First-principles data

| formula | system | functional | remark | C_Q (e²qQ/h) of ¹⁷O [MHz] |
|---|---|---|---|---|
| amorphous InGaZnO4 of low density (4.75 g/cm³) | O atom (bonded to 2 Ga and 1 Zn at 1.85 to 2.11 Å), defect-free, quenched sample 2 | r2SCAN with semicore states | such values missed their lab check; a learned potential made the glass | 5.21 |